DFT results

Formula & Space group & System & Method & Remark & Result \\
\hline
Ga4 In4 Mg1 (001) surface & I4/mmm & 4.7 Å film & GAM & - & computed band gap 0.00 eV \\
ordered SrZnIn2.5Ga0.5 & Amm2 & - & DFT (PBEsol) & - & bulk modulus 49 GPa \\
Ir2 Rh1 (001) surface & Immm & 8.1 Å film & DFT (LDA) & - & density of states within about 0.2 eV of the Fermi level 1.383 states/eV per atom \\
Pb4 Se1 Sn1 Te4 (110) surface & I4mm & 9.5 Å film & hybrid DFT (HSE06) & - & mean distance to the nearest neighbour 3.011 Å; distance between the film's outermost nuclei 6.461 Å; shortest distance between two atoms 2.707 Å \\
Ag2 Te3 (001) surface & Immm & 5.0 Å film & DFT (r2SCAN) & - & density of states within about 0.2 eV of the Fermi level 0.780 states/eV per atom \\
In3 Mg1 Sr1 & F222 & - & MS0 & - & volume 27.8 Å³ per atom \\
Al3 Cu2 (11-20) surface & P-3m1 & 4.1 Å film & HISS & doubtful: it includes the strain energy of another functional's geometry & surface energy 1.07 J/m² \\
Pb1 Se2 Sn1 (100) surface & P4/nmm & 4.4 Å film & rev-vdW-DF2 & doubtful: it includes the strain energy of another functional's geometry & surface energy 0.30 J/m² \\
Hf1 Ir3 W1 Zr1 & R3m & - & DFT (PBEsol) & - & volume 16.8 Å³ per atom \\
ordered InSe0.75S0.25 & Pm & two-dimensional crystal, 1 layer & r²SCAN+D3(BJ) & - & hole mass (harmonic mean over directions) 4.147 m_e \\
CaCu12 & C2/m & - & DFT (r2SCAN) & - & lattice constant a 9.664 Å; lattice constant b 8.396 Å; lattice constant c 4.786 Å \\
ordered YTe0.5S0.5 (11-20) surface & R3m & 5.9 Å film & DFT (PBEsol) & - & surface energy 1.07 J/m² \\
Zr3C2O & C2/m & N substituting for O, 1 in 6 & DFT (r2SCAN) & - & substitution energy 1.87 eV \\
Mn8LiCo15Si8 & F-43m & - & DFT (LDA) & - & density of states within about 0.4 eV of the Fermi level 0.498 states/eV per atom; spin polarisation near the Fermi level 31.17 %; largest spin moment on one atom 2.896 μB \\
Bi1 K1 S1 Se1 (11-20) surface & R3m & 6.2 Å film & hybrid DFT (HSE06) & - & mean distance to the nearest neighbour 2.729 Å; distance between the film's outermost nuclei 4.632 Å; shortest distance between two atoms 2.425 Å \\
Ba3Ag3AuIn2 & Cm & - & PET-MAD-S 1.6 (machine-learned potential) & - & shear modulus (Hill average) 14.73 GPa; Young's modulus (Hill average) 38.99 GPa; highest zone-centre vibration of the computed cell 135.8 cm⁻¹; energy of mixing from Ba3Au4In2 and Ba3Ag4In2 in the C2/m structure -6.373 meV/atom; Poisson's ratio (Hill average) 0.324; longitudinal speed of sound in a polycrystal 2.815 km/s \\